## TiCo2PtSi4 (space group Pm)
DFT-PBEsol results
theoretical density: 7.314 g/cm3
⟨dNN⟩: 2.346 Å
unit-cell parameter a: 5.490 Å
lattice constant b: 3.199 Å
lattice constant c: 6.117 Å
lattice angle β of the conventional cell: 91.11 °

## HfMo2Sn (space group P21/m)
DFT-PBEsol results
theoretical density: 11.13 g/cm3
⟨dNN⟩: 2.743 Å
unit-cell parameter a: 4.516 Å
lattice constant b: 3.336 Å
lattice constant c: 9.943 Å
lattice angle β of the conventional cell: 103.0 °